Simulation summary

| crystal | case | functional | remark | dissociation energy into adsorbed 4-atom and 2-atom clusters [eV] |
|---|---|---|---|---|
| a 6-atom Mo cluster on bare Si0.5Ge0.5(100), with buckled dimers (p(2×2)) | lowest form found, unreacted with the surface | rev-vdW-DF2 | the same calculation in r2SCAN+rVV10 missed its lab check; may include a change of the surface itself; an atom lies within the surface; a much lower form may have been missed; a larger cell may hold a lower, longer shape; rests on an intact structure that is metastable against reacting with the surface | 1.08 |
| adsorbed niobium cluster of 6 atoms on single-layer MoS<sub>2</sub> | most stable cluster geometry obtained, surface reaction not included | HSE06+D3(BJ)//r²SCAN+rVV10 | the same calculation in r2SCAN+rVV10 missed its lab check; rests on an intact structure that is metastable against reacting with the surface | 3.27 |
| 6-atom Cu cluster on bare bixbyite In2O3(111) | most stable cluster geometry obtained, surface reaction not included | PBEsol | the same calculation in r2SCAN+rVV10 missed its lab check; rests on an intact structure that is metastable against reacting with the surface | 0.98 |
| W_6 cluster on the clean α-MoO<sub>3</sub>(010) surface | most stable cluster geometry obtained, surface reaction not included | rev-vdW-DF2 | the same calculation in r2SCAN+rVV10 missed its lab check; an atom lies within the surface; a larger cell may hold a lower, longer shape; rests on an intact structure that is metastable against reacting with the surface | -2.01 |